DFT results

Sc₅OsZn₄ (P4/mmm) was studied in r2SCAN, where its bulk modulus equals 95 GPa.
BaPtO₃ (barium platinate) (P6₃mc) was studied in r2SCAN, where its bulk modulus equals 71 GPa.
Th₂In (I4/mcm) was studied in r2SCAN, where its bulk modulus equals 68 GPa.
Ag₂CdIn (Pmm2) was studied in r2SCAN, where its bulk modulus equals 78 GPa.
Within r2SCAN, Ti₃H₄ (Fd-3m) is found to have a bulk modulus of 134 GPa.
Within r²SCAN+rVV10, Hf4CN (I41md) is found to have a bulk modulus of 198 GPa.
Within r2SCAN, Dy₄ZnS₂ (Cmcm) is found to have a bulk modulus of 77 GPa.
Within r²SCAN+rVV10, Sr₃AsP₂ (P-62m) is found to have a bulk modulus of 48 GPa.
B32 LiCd was studied in r2SCAN, where its bulk modulus equals 39 GPa.
AgAuSe (C2/m) was studied in r2SCAN, where its bulk modulus equals 32 GPa.
Sr4LaO(BO3)3 (Cm) was studied in r2SCAN, where its bulk modulus equals 92 GPa.
Within r²SCAN+rVV10, HgSnAs₂ (I-42d) is found to have a bulk modulus of 58 GPa.
Within r2SCAN, YCu₄Si₃ (P4/mmm) is found to have a bulk modulus of 127 GPa.
Within r2SCAN, Ti2Cr2C3 (C2/m) is found to have a bulk modulus of 197 GPa.
Within r²SCAN+U+rVV10, LuWO₄ (P2/c) is found to have a bulk modulus of 184 GPa.
Within r2SCAN, Ni₅SiB (P4/mmm) is found to have a bulk modulus of 243 GPa.
Within r²SCAN+U, Ni2IO6 (Pnnm) is found to have a bulk modulus of 124 GPa.
LiSc₅In₃ (P6₃/mcm) was studied in r2SCAN, where its bulk modulus equals 65 GPa.
Nb₂MoOs (Fm-3m) was studied in r2SCAN, where its bulk modulus equals 260 GPa.
Within r2SCAN, double perovskite Sr₂NdTaO₆ is found to have a bulk modulus of 141 GPa.
MnNi₃Ge₂ (P6₃/mmc) was studied in r2SCAN, where its bulk modulus equals 150 GPa.
Within r²SCAN+U, HfGeVO₆ (P2/c) is found to have a bulk modulus of 230 GPa.
In₄Bi₃As (P-43m) was studied in PBEsol, where its bulk modulus equals 39 GPa.
ZnIn₂TeS₃ (P2/m) was studied in r²SCAN+rVV10, where its bulk modulus equals 37 GPa.
Within r2SCAN, Mn2Ni5Ge (Pbam) is found to have a bulk modulus of 178 GPa.
Li₂Cu₂MgSi₄O₁₂ (P-1) was studied in r²SCAN+U, where its bulk modulus equals 91 GPa.
Within r²SCAN+rVV10, Ho2O2S (P-3m1) is found to have a bulk modulus of 138 GPa.
Within r2SCAN, Li₂GeO₃ (lithium metagermanate) (Cmc2₁) is found to have a bulk modulus of 76 GPa.
Within r2SCAN, Hf₄NiRh (F-43m) is found to have a bulk modulus of 152 GPa.
Within r2SCAN, AgHg2InS4 (Cm) is found to have a bulk modulus of 55 GPa.
Within r2SCAN, Sc₂FeC₂ (C2/m) is found to have a bulk modulus of 122 GPa.
Within r2SCAN, double perovskite Sr₂LuBiO₆ is found to have a bulk modulus of 135 GPa.